CeUSb2 [R-3m] | r2SCAN meta-GGA | cell volume per atom 32.9 A^3/atom
LaRhPdP [Cmcm] | r2SCAN meta-GGA | mass per unit volume 8.34 g/cm3 | ΔE vs. competing phases 27 meV atom⁻¹ | cohesion energy 5.37 eV per atom | total density of states (TDOS) at EF 0.63 per eV per atom